Simulation summary

- Pd7Au (Fm-3m): hybrid DFT (HSE06) lowest optical phonon at the zone centre (negative if imaginary) 86.36 cm⁻¹
- Zn2SSe (I-42d), +1% biaxial strain in the (110) plane: MACE-MPA-0 (machine-learned potential) energy relative to the unstrained cell 1.641 meV/atom, mean in-plane stress, positive in tension 1.189 GPa
- Cs2PbBr4 (C2/m, no. 12): DFT (PBEsol) shear modulus (Hill average) 8.02 GPa, Young's modulus (Hill average) 20.57 GPa, Poisson's ratio (Hill average) 0.281, longitudinal speed of sound in a polycrystal 2.325 km/s, transverse speed of sound in a polycrystal 1.282 km/s
- Ca2Ag (I4/mcm, no. 140): DFT (PBEsol) volume 30 Å³/atom
- MgCoMn3O8 (P63mc, no. 186): DFT (r2SCAN) (remark: not the ground state) transverse speed of sound in a polycrystal 4.024 km/s, elastic Debye temperature 618.9 K
- SnSi2Ge3 (P3m1): DFT (LDA) lowest optical phonon at the zone centre (negative if imaginary) 36.82 cm⁻¹
- Pt2CuIn (I4/mmm, no. 139): PET-OMAD-S (machine-learned potential) lowest optical phonon at the zone centre (negative if imaginary) 94.09 cm⁻¹
- magnesium metasilicate post-perovskite (Cmcm, no. 63): G0W0+BSE refractive index at 589 nm with excitons 1.767; vs measured: MgSiO3 (clinoenstatite): refractive index = 1.66 (at 589 nm, single listed index)